{"compound": "NaYOsH6", "space_group": "F-43m", "method": "PBEsol+D3(BJ)", "remark": "doubtful", "hole effective mass (harmonic mean over directions) [m_0]": 6.530}
{"compound": "Li2O", "space_group": "P42/mnm", "measured": "Li2O (Fm-3m): formation enthalpy -596 kJ/mol, or -2.06 eV/atom (298 K)", "method": "r²SCAN+D3(BJ)-ATM", "formation energy [eV atom⁻¹]": -1.95}